Calculated properties

r2SCAN+U run on orthorhombic In2TiO3 (space group Pnma, orthorhombic) finished: energy above hull = 119 meV/atom, density = 5.04 g/cm³
r2SCAN+rVV10 shifted to the HSE06 gap run on monoclinic BaCuCrTe3 (space group P21/m, monoclinic) finished: refractive index at 589 nm (nearly perpendicular to the ab plane) = 3.26, refractive index at 589 nm (at 3° from a) = 3.76, refractive index at 589 nm (along b) = 3.89
DFT-r2SCAN run on WCrCoIr (space group Pmmm) finished: elastic constant (C11) = 278 GPa, elastic constant (C12) = 152 GPa, elastic constant (C13) = 180 GPa, elastic constant (C22) = 352 GPa, elastic constant (C23) = 184 GPa, elastic constant (C33) = 379 GPa
r2SCAN+U shifted to the HSE06 gap run on tetragonal MgNiF4 (space group I41md, tetragonal) finished: onset of direct absorption at 1 per μm = 6.50 eV, computed onset above band gap = 0.14 eV, onset of direct absorption at 10 per μm = 7.92 eV, direct absorption at 589 nm = 0.00 per μm, efficiency of an ideal solar cell 0.5 μm thick by direct absorption = 0.0 %
DFT-r2SCAN run on orthorhombic KClO4 (space group Pnma, orthorhombic) finished: distance to the next valence band = 0.00 eV
DFT-r2SCAN run on orthorhombic BaMg5Au2 (space group Immm, orthorhombic) finished: energy of formation = -0.46 eV per atom
DFT-HSE06 run on monoclinic ZnIn2SeS3 (space group P2/m, monoclinic) finished: computed least direct gap = 2.17 eV, computed band gap with spin-orbit coupling = 2.11 eV
r2SCAN+rVV10 run on triclinic C7H5BrN2S (space group P-1, triclinic) finished: hole mass (at 16° from [1−10]) = 3.3 m_e, hole mass (at 10° from [101]) = 9.8 m_e, hole mass (at 15° from [110]) = 23 m_e